* LaFeSi (space group P4/nmm), +0.5% uniaxial strain along [110]: PBEsol average lateral strain -0.142 %
* Nb2TiHfC2N2 (space group P3m1), +2% uniaxial strain parallel to [11-20]: r2SCAN average lateral strain -0.418 %
* InHf2C MAX phase, +2.4% uniaxial strain parallel to [1-100]: PBE average lateral strain -0.452 %
* InScN2 (space group P4/mmm), +2% uniaxial strain parallel to [001]: PBEsol average lateral strain -0.512 %
* Ta2NbTi2C5 (space group R3m), -2% uniaxial strain parallel to [1-100]: PBEsol average lateral strain 0.476 %
* HgCd2Mg2S5 (space group R3m), -0.75% uniaxial strain parallel to [0001]: PBEsol average lateral strain 0.246 %
* Mo2Zr2C3Si (space group P63mc), -0.75% uniaxial strain parallel to [1-100]: r2SCAN average lateral strain 0.216 %
* TaPF (space group P3m1), +2% uniaxial strain along [1-100]: PBE+D3(BJ) average lateral strain -0.609 %
* NbTaK2O6 (space group P4/mmm), -1.2% uniaxial strain parallel to [001]: PBE average lateral strain 0.193 %
* Ga3InTe4 (space group P3m1), +1% uniaxial strain parallel to [1-100]: PBE+D3(BJ) average lateral strain -0.250 %
* MoWS2Te2 (space group P-6m2), +1% uniaxial strain parallel to [0001]: PBE+D3(BJ) average lateral strain -0.049 %
* Mg2AsCl (space group R3m), +1.5% uniaxial strain parallel to [0001]: PBE average lateral strain -0.199 %